First-principles data

When the manganese cobalt titanium oxide MnCoTiO4 (Cmcm) is calculated with PBE+U, the net magnetic moment is 0.29 μB per atom.